At the r²SCAN+rVV10//rev-vdW-DF2 level, CH3C(CH)NCHCH* dissociation to CH3CCH* and CHCHN* on the mixed Ni/Si termination of NiSi(010) (b < a < c setting) (remark: not checked against measurements) shows a ΔE_r (each adsorbed species calculated separately) of -0.23 eV.
At the DFT-HSE06 level, Sc substituting for Nb in rhombohedral LiNbO3 [R3c, #161] (remark: this charge state isn't settled) shows a nearest-neighbour Sc–O distance, charge state +4 of 1.91 Å, an off-center displacement of Sc (charge state +4) of 0.56 Å, a nearest-neighbour Sc–O distance, charge state +2 of 1.95 Å, an off-center displacement of Sc (charge state +2) of 0.32 Å, a nearest-neighbour Sc–O distance, charge state +1 of 1.95 Å and an off-center displacement of Sc (charge state +1) of 0.58 Å.
At the HISS level, interstitial O near the interface of amorphous HfO2 on amorphous In2O3 (1.0 Å into the amorphous In2O3 from interface 1, bonded to 1 Hf + 2 In at charge +2, bonded to 2 Hf + 2 In at charge -2, Fermi level at the VBM of amorphous In2O3, against O2 molecules) (remark: one site in one model; the defect moves or rebonds away from this site; not converged with the cell's size; its depth differs with its charge; not checked against measurements) shows a defect formation energy in charge state -1 of 3.40 eV and a defect formation energy in charge state -2 of 5.08 eV.
According to r²SCAN with half a core hole, an O atom (neighbours Ga at 1.85 Å (which has 5 O), Zn at 2.15 Å (4 O), In at 2.23 Å (6 O), In at 2.25 Å (5 O); 2.44 Å from the defect) at an O vacancy (charge +2; the missing O was bonded to 2 In and 1 Ga; nearest metals Ga at 2.3 Å, In at 2.5 Å, Zn at 2.6 Å, In at 2.9 Å and Zn at 3.2 Å) in melt-quenched amorphous InGaZnO4 (quench rate 3 K/ps) (1 eV broadening, energy scale calibrated to ZnO's measured peak) (remark: not checked against measurements; a learned potential made the glass; includes a lasting rearrangement of the glass) has an O K-edge XANES peak height (absolute cross section, peak 1 of 4) of 1.35 Mb, a X-ray absorption cross-section σ at the 2nd of 4 O K-edge peaks of 0.73 Mb, an absolute height of the 3rd of 4 oxygen K-edge absorption peaks of 0.62 Mb and an O K-edge absorption cross section at the 4th of 4 peaks of 0.54 Mb.
According to r²SCAN+rVV10, monolayer PbSnSeTe in the SnS structure (Sn, Se above, Pb, Te below) (in a form with no polar shift, on its own relaxed lattice) (remark: not checked against measurements) has a relative energy (polar phase set to zero) of 83.54 meV per 4-atom cell.
At the RPBE on r²SCAN geometries level, vanadium substituting for Hf in HfN [Fm-3m, #225] (remark: not checked against measurements) shows a defect formation energy of dissolved V, chemical potentials fixed by bulk V and bulk Hf of 1.38 eV.
At the r²SCAN+rVV10//rev-vdW-DF2 level, N2(ads) → 2 N(ads) on Rh(211) covered with 9.4 NH nm⁻² (1.07 nm² cell) (remark: not checked against measurements; the layer rearranges into a higher form than its reference, and a lower one may exist; the slab's lower magnetic state isn't used) shows a ΔE_r (each adsorbed species calculated separately) of 1.76 eV.
At the collision-limit rate theory on r²SCAN-D4//ωB97X-D3(BJ) level, the homogeneous gas-phase protolytic reaction between MoH(O)2Br and H2 producing MoH2(O)2 and HBr (remark: the same calculation in ωB97M-V missed its lab check on rates; no saddle was found, and the real rate may be far lower) shows an upper limit to log₁₀ k at 100 °C (high-pressure limit, k in cm³ molecule⁻¹ s⁻¹) of -30.2, an upper limit to log₁₀ k at 200 °C (high-pressure limit, k in cm³ molecule⁻¹ s⁻¹) of -25.6, an upper limit to log₁₀ k at 300 °C (high-pressure limit, k in cm³ molecule⁻¹ s⁻¹) of -22.6 and an upper limit to log₁₀ k at 400 °C (high-pressure limit, k in cm³ molecule⁻¹ s⁻¹) of -20.6.